Computed values

low-cristobalite SiO2(101) surface with 4.9 Cl per 100 Å², etch step (*O)SiCl3 + HF(g) → *OH + SiCl3F(g) (HF breaking the last Si-O back bond; once the site has reacted with 2 HCl), in-plane cell area of 1.63 nm² / transition-state theory on RPBE//r²SCAN+rVV10 (remark: r2SCAN+rVV10 missed its lab check on barriers) / log10(r/s⁻¹) for barrier crossing per vacant site from the gas at 1 Torr and 25 °C: -16.7 / log10(r/s⁻¹) for barrier crossing per vacant site from the gas at 1 Torr and 250 °C: -8.6 / log10(r/s⁻¹) for barrier crossing per vacant site from the gas at 1 Torr and 600 °C: -4.2